DFT results

We ran r2SCAN+rVV10 on an isolated slab with 3 metal-atom layers built from bulk ferroelectric Pca21 Hf0.5Zr0.5O2 in the (111) orientation (adsorbed OH⁻/H⁺ pairs at 1 per 45 Å² (anion on the positive face, cation on the negative), alternately stacked Hf and Zr planes, polar direction parallel to c) (remark: not checked against measurements) and found that its mean bond length of O bound to 2 cations (at the polarization's positive face) is 2.02 Å, its mean Bader charge of O bound to 2 cations (at the polarization's positive face) is -1.28 e, its mean bond length of O bound to 3 cations (at the polarization's positive face) is 2.17 Å, its mean Bader charge of O bound to 3 cations (at the polarization's positive face) is -1.33 e, its mean bond length of O bound to 4 cations (at the polarization's positive face) is 2.19 Å and its mean Bader charge of O bound to 4 cations (at the polarization's positive face) is -1.35 e.
We ran r2SCAN+rVV10 on a free-standing (010) film of 6 cation layers cut from polar orthorhombic (Pca21) ZrO2 (polar axis c, at +1.5% biaxial strain, bare) (remark: not checked against measurements; it may have no barrier to the lower form; only metastable) and found that its mean bond length of O bound to 2 cations (at the surface) is 1.98 Å, its mean Bader charge of O bound to 2 cations (at the surface) is -1.22 e, its mean bond length of O bound to 4 cations (at the surface) is 2.25 Å and its mean Bader charge of O bound to 4 cations (at the surface) is -1.38 e.